First-principles data

Crystal & Space group & Case & Functional & Computed energy gap between occupied and unoccupied states [eV] & Total spin magnetic moment of the cell [Bohr magnetons] \\
\hline
KMoPO5Cl & P4/nmm & Si substituting for P, 1 in 4 & HISS & 0.128 & 3 \\